DFT results

IrAl3 [P63/mmc], at 600 K; r2SCAN meta-GGA; cubic forces at classical thermal displacements percent of harmonic 23; four phonon percent of heat carrying phonons scattering 10; tunnelling percent of conductivity 15
Nb2S9 [P-1], electrons; HSE06 + spin-orbit coupling; Seebeck coefficient at 900 K (doping 1e+18 per cm³) -761 μV/K; Seebeck coefficient at 900 K (doping 1e+19 per cm³) -563 μV/K; Seebeck coefficient at 900 K (doping 1e+20 per cm³) -365 μV/K; Seebeck coefficient at 900 K (doping 1e+21 per cm³) -166 μV/K
YOF [P21/c], at 600 K; r2SCAN meta-GGA; frequency below which heat is carried (50%) 94 cm-1; frequency below which heat is carried (90%) 396 cm-1
Ag2 Si1 Te3 [#9]; r2SCAN+rVV10; mean phonon frequency (Ag) 78 cm-1; mean phonon frequency (Si) 302 cm-1; mean phonon frequency (Te) 108 cm-1
Ca2 F8 Ru1 [#12]; r2SCAN and HSE06; highest polar longitudinal frequency 731 cm-1
Cu2 Li1 P2 Y1 [#164]; HSE06 + spin-orbit coupling; undoped conductivity over relaxation time (300 K) 39 ×10¹⁸ per Ω m s; undoped conductivity over relaxation time (600 K) 40 ×10¹⁸ per Ω m s; undoped conductivity over relaxation time (900 K) 44 ×10¹⁸ per Ω m s
Bi1 Ca3 P1 [#62], for T = 300 K; r2SCAN+rVV10; frequency below which heat is carried in 100 nm grains (50%) 143 cm-1; frequency below which heat is carried in 100 nm grains (90%) 246 cm-1
Ni1 P1 Rh1 [#129], Rh 3d, reference: rhodium, in space group 225; r2SCAN meta-GGA; binding energy from the Fermi level 307.28 eV; binding energy shift 0.08 eV; initial state part of the shift -0.31 eV; screening part of the shift 0.39 eV
Ag1 F3 Ni1 [#63]; r2SCAN+U; nearest neighbours (Ni–F) 1.98 Å; nearest neighbours (Ag–F) 2.52 Å
Bi2O2S [P-3m1]; r2SCAN + spin-orbit coupling; undoped Seebeck coefficient (900 K) -344 μV/K
Ge1 S7 Sb4 [#11]; r2SCAN+rVV10 (remark: without LO-TO splitting); top optical phonon 347 cm⁻¹
ScGa(BO3)2 [R-3], at 600 K; r2SCAN meta-GGA; cubic forces at classical thermal displacements percent of harmonic 18; four phonon percent of heat carrying phonons scattering 7; tunnelling percent of conductivity 9